DFT results

DFT-LDA run on CaMg2Se2S [Imm2] finished: average electron effective mass = 0.17 m_e
r2SCAN meta-GGA run on SnPbCd2SeTe3 [Pm] finished: average electron effective mass = 0.15 m_e